CaMnIrGe2 in I-4m2 by r²SCAN => formation energy from the elements -0.6 eV per atom
CuS2O7 in P-1, at 3 GPa by HSE06 => largest local spin magnetic moment μ_spin 0.818 μB